Calculated properties

Q: What does rev-vdW-DF2 give for the reaction SiHCl3* → SiHCl2* + Cl* on Si-terminated PtSi(011) (axes b < a < c) precovered with 3.8 CH2CHCH2 per nm² (1.58 nm² cell) (remark: not checked against measurements)?
A: The reaction energy relative to isolated adsorbed species, without coadsorbate interactions is -0.78 eV.

Q: What does r2SCAN+rVV10//rev-vdW-DF2 give for HI adsorbed on I-precovered (6.4 nm⁻²) Al-terminated Al3Ti(110) (1.4 nm² cell) (remark: the same calculation in rev-vdW-DF2 missed its lab check on clean surfaces; the layer has a lower arrangement that the search missed)?
A: The adsorption energy (negative values indicate binding) is -0.30 eV.

Q: What does RPBE on r2SCAN geometries give for an extra Ga atom in amorphous Ru70Ta30 (relaxed from the largest voids, mean over sites) (remark: not checked against measurements; a learned potential made the glass)?
A: The E_sol vs. bulk Ga is -0.37 eV.

Q: What does PBEsol ΔSCF on r2SCAN+rVV10 geometries give for an N atom (bonded to C and Ta, and to Mo of the surface) of intact adsorbed Ta(NtBu)(NEt2)3 on clean (110) surface of molybdenum (coverage 0.65 per nm²) (remark: its lab check passed, but had no case like this)?
A: The binding energy of the N 1s photoemission line (zero at the Fermi level, calibrated using one measured line) is 397.15 eV.